Computed values

* triclinic C8H10N2O6 (P1, No. 1), 1.5 GPa: rVV10 electron effective mass m* 4.27 m_0
* monoclinic BaSrTl4Te4 (P2/m, No. 10): r²SCAN+rVV10 electron effective mass m* 0.41 m_0